Compound & Space group & Functional & Result \\
\hline
IrNaK$_2$O$_4$ & I$\bar{4}$, #82 & r2SCAN shifted to the HSE06 gap & refractive index at long wavelengths 2.05; electronic permittivity 4.21; refractive index at 589 nm 1.89; birefringence at long wavelengths 0.544; birefringence at 589 nm 0.560; onset of direct absorption at 1 per μm 1.41 eV \\
C$_2$H$_{12}$GaN$_2$O$_{11}$P$_3$ & Cc, #9 & r2SCAN+rVV10 & energy above hull 28 meV/atom; cohesive energy 4.50 eV/atom; density 2.39 g/cm³ \\
MnPt8Zn2 & C2/m & DFT-r2SCAN & formation energy -0.4 eV per atom \\
ScCuTlF$_6$ & C2, #5 & DFT-HSE06 & theoretical least direct gap 4.33 eV; theoretical band gap with spin-orbit coupling 4.24 eV \\